DFT results

## Mg2Pb2S5Sn in R3m
DFT-PBEsol results
remark: doubtful: the gap is so narrow that the bands may be inverted
average electron effective mass: 0.29 mₑ

## Ge3SiO8 in C2/m, +1.5% uniaxial strain along [100]
DFT-PBEsol results
average electron effective mass: 0.29 mₑ

## orthorhombic tridymite (O2Si) in C2221
DFT (r2SCAN) results
average electron effective mass: 0.55 mₑ
lab value: O2Si (amorphous): electron mass = 0.5 m_e (film, tunnelling effective mass, thermally grown thin oxide, Fowler-Nordheim tunnelling)

## AlGa2InO6 in R3, +1.5% uniaxial strain along [0001], other dimensions held
DFT-PBEsol results
average electron effective mass: 0.24 mₑ